Simulation summary

[r2SCAN+rVV10] BCl3 on α-cristobalite SiO2(101) with 2.4 trimethylsiloxy and 2.4 OH groups per nm², intact molecule, surface coverage 0.61 nm^-2 (remark: distant slab atoms move, so it may depend on the cell's size; one of several forms of this termination; at best metastable, as a reacted form is lower in r2SCAN+rVV10): energy cost of deforming the surface to its adsorbed geometry = 0.52 eV, adsorbate deformation energy = 1.03 eV, adsorbate-slab interaction energy, excluding deformation energies = -2.08 eV, nonlocal correlation contribution to the adsorption energy (dispersion) = -0.48 eV, change in zero-point energy upon adsorption = 0.03 eV, maximum harmonic frequency of the adsorbate = 788 cm-1